First-principles data

rev-vdW-DF2 gives an antiparallel bilayer of GaS on H-MoTe2 sliding from AbA BaaB to AbA CbbC stacking (sites lettered from the bottom, anions in capitals, strained to a common lattice) (remark: not checked against measurements; sensitive to the choice of valence shells) an interlayer binding energy (in AbA BaaB stacking) of 18.66 meV/Å², a sliding barrier (out of AbA BaaB stacking) of 20.72 meV per unit cell, a sliding barrier per area (out of AbA BaaB stacking) of 1.886 meV/Å², a sliding barrier (out of AbA CbbC stacking) of 8.28 meV per unit cell and a peak interlayer shear stress (out of AbA BaaB stacking) of 397 MPa.

rev-vdW-DF2 predicts that a parallel bilayer of MoSe2 on WSe2 sliding from AbA BcB to AbA CaC stacking (sites lettered from the bottom, anions in capitals, strained to a common lattice) (remark: not checked against measurements; sensitive to the choice of valence shells) has an interlayer binding energy (in AbA BcB stacking) of 22.43 meV/Å², a sliding barrier (out of AbA BcB stacking) of 17.47 meV per unit cell, a sliding barrier per area (out of AbA BcB stacking) of 1.856 meV/Å², a barrier to in-plane interlayer translation out of AbA CaC stacking of 16.30 meV per unit cell and a peak interlayer shear stress (out of AbA BcB stacking) of 490 MPa.

rev-vdW-DF2 gives single-layer InSe on top of polar single-layer α-In2Se3 (1×1 on 1×1 cells, the polar layer strained to fit, the polar layer's dipole away from InSe, which lies on its sixfold side) (remark: not checked against measurements) an interlayer BE of 17.22 meV Å⁻², an interlayer gap Δz between the interfacial atomic planes of 2.910 Å and an electrostatic potential step ΔV (upper minus lower vacuum) of -1.017 V.

optB86b-vdW gives an antiparallel-stacked PtSe2 bilayer (interlayer sliding, AbC AcB → AbC BaC) (at -4% biaxial strain, sites lettered from the bottom, anions in capitals) (remark: not checked against measurements; sensitive to the choice of valence shells) an interlayer BE of 23.23 meV Å⁻², an interlayer slip barrier of 21.98 meV per unit cell, an interlayer slip barrier per unit interface area of 2.001 meV Å⁻² and a maximum lateral force per unit area during interlayer sliding of 497 MPa.

LDA gives a parallel bilayer of SnS2 sliding from AbC AbC to AbC BcA stacking (sites lettered from the bottom, anions in capitals) (remark: not checked against measurements; the LDA lacks long-range dispersion) an interlayer binding energy (in AbC AbC stacking) of 11.11 meV/Å².

r²SCAN+rVV10 gives 1L-HfSe2 on polar 1L-CuInP2Se6 (√3×√3 on 1×1 cells, rotated by 30°, the polar layer strained to fit, the polar layer's dipole towards HfSe2, which lies on its side with the Cu) (remark: not checked against measurements) an interlayer BE of 17.48 meV Å⁻², an interlayer gap Δz between the interfacial atomic planes of 3.210 Å, an electrostatic potential step ΔV (upper minus lower vacuum) of 0.301 V and a net electron transfer from the polar layer into HfSe2 of 1.81 ×10¹² cm⁻².

optB86b-vdW predicts that monolayer HfS2 on a polar monolayer of CuInP2S6 (√3×√3 on 1×1 cells, rotated by 30°, the polar layer strained to fit, the polar layer's dipole away from HfS2, which lies on its side without the Cu) (remark: not checked against measurements) has an interlayer BE of 20.37 meV Å⁻², an interlayer gap Δz between the interfacial atomic planes of 3.040 Å and an electrostatic potential step ΔV (upper minus lower vacuum) of -0.461 V.

LDA predicts that a WS2/MoS2/WS2 sandwich structure in the AbA/BcB/CaC configuration (bottom/middle/top) (sites lettered from the bottom, anions in capitals, strained to a common lattice) (remark: not checked against measurements; the LDA lacks long-range dispersion) has an areal binding energy per interlayer interface of 12.47 meV Å⁻².